{"compound": "Ir2Co2PtAl5", "space_group": "C2/m", "system": "neutral platinum antisite on the iridium site, supercell size: 30 atoms", "method": "HSEsol", "electronic DOS in a window of about ±0.4 eV centered on the Fermi energy [states/eV per atom]": 0.216}
{"compound": "diindium selenide", "space_group": "C2/m", "system": "(001) surface plane, 12.2 Å thick", "method": "r2SCAN", "remark": "doubtful: it includes the strain energy of another functional's geometry", "E_surf [J m⁻²]": 0.3}
{"compound": "TiAgZn6", "space_group": "P4/mmm", "system": "magnesium on the titanium site, 1/4 substitution", "method": "r2SCAN", "substitution energy [eV]": 1.0}
{"compound": "rock-salt NaCl", "system": "(001) surface plane, 5.6 Å thick", "experimental value": "NaCl (Fm-3m): electron affinity = 0.5 eV (single crystal, from Ag vacuum threshold minus Ag contact barrier, internal photoemission threshold)", "method": "MS2", "CBM depth below vacuum [eV]": 1.3}
{"compound": "CsLi2Sb", "space_group": "Pmmn", "method": "HSE06", "theoretical widest gap in the density of states around EF [eV]": 1.402, "theoretical energy of the lowest unoccupied state relative to the highest occupied state [eV]": 1.402}
{"compound": "MgSnPAs", "space_group": "I212121", "system": "calcium on the magnesium site, 1/10 substitution", "method": "r²SCAN+D3(BJ)", "theoretical widest gap in the density of states around EF [eV]": 1.436, "theoretical energy of the lowest unoccupied state relative to the highest occupied state [eV]": 1.436}
{"compound": "Mo3MnGa2C2", "space_group": "P3m1", "method": "PBEsol", "B0 [GPa]": 204}
{"compound": "Al2TaNbO8", "space_group": "C2", "method": "r2SCAN", "lattice parameter a [Å]": 6.323, "unit-cell parameter b [Å]": 10.10, "unit-cell edge length c [Å]": 4.698}
{"compound": "Sn2TeS6", "space_group": "P-31m", "system": "sheet, 1 layer", "method": "HSE06+D3", "theoretical VBM–CBM gap [eV]": 1.8}
{"compound": "LaPdP", "space_group": "P63/mmc", "method": "OFR2", "remark": "doubtful", "electronic DOS in a window of about ±0.4 eV centered on the Fermi energy [states/eV per atom]": 0.338}
{"compound": "Ag2Cu5", "space_group": "R-3m", "system": "(11-20) surface plane, 4.0 Å thick", "method": "PBEsol", "E_surf [J m⁻²]": 1.5}
{"compound": "NiI3", "space_group": "R-3", "method": "r²SCAN+D3(BJ)", "lattice parameter a [Å]": 6.689, "unit-cell edge length c [Å]": 19.75, "crystal density [g/cm³]": 5.719, "mean NN distance [Å]": 2.652, "avg. interlayer spacing [Å]": 6.585}